DFT results

Formula  Symmetry  System  Theory  Remark  A_iso(¹⁹⁷Au) [MHz]  ¹⁹⁷Au anisotropic hyperfine coupling b (A_∥ = a + 2b) [MHz]
diamond cubic Si  Fd-3m  Au on Si's site next to interstitial H, charge -1, spin 1/2, about C1 symmetry, nucleus: Au with 1 H at 1.62 Å and 4 Si at 2.39 to 2.45 Å, part of the defect, 2.45 Å from the atom with the most spin  PBEsol on HSE06 geometries  transition-metal guests' couplings missed their lab check; the orbital term is left out, and may be large  -8.90  15.1
alpha-quartz SiO2  P3221  Au on Si's site, charge -2, spin 1/2, about C1 symmetry, nucleus: Au with 4 O at 1.97 to 2.38 Å, part of the defect and with the most spin  DFT-HSE06  transition-metal guests' couplings missed their lab check; the orbital term is left out, and may be large  464  18.7
beta-silicon nitride  P6₃/m  Au atom occupying a Si lattice site, charge -2, spin 1/2, about C1 symmetry, nucleus: Au with 4 N at 2.04 to 2.16 Å, part of the defect and with the most spin  DFT-HSE06  transition-metal guests' couplings missed their lab check; the orbital term is left out, and may be large  -54.6  23.5
B4 zinc oxide  -  Au atom occupying a Zn lattice site, charge +2, spin 1/2, about Cs symmetry, nucleus: Au with 5 O at 2.01 to 2.31 Å, part of the defect, 2.31 Å from the atom with the most spin  DD-PBE0 on HSE06 geometries  transition-metal guests' couplings missed their lab check; the orbital term is left out, and may be large  -20.4  10.9